Computed values

Task: estimate the LDA result for hexagonal GaTe.
Answer: density of states within about 0.4 eV of the Fermi level 0.036 states/eV per atom

Task: estimate the r2SCAN result for rhombohedral Ta₃W₄ [R3].
Answer: density of states within about 0.4 eV of the Fermi level 0.581 states/eV per atom

Q: What does MS2 give for GaAlNAs [P3m1]?
A: The density of states within about 0.4 eV of the Fermi level is 0.087 states/eV per atom.

Task: estimate the r2SCAN result for the (112̄0) face of hexagonal TiAs [P6₃/mmc] (9.0 Å film).
Answer: density of states within about 0.4 eV of the Fermi level 0.707 states/eV per atom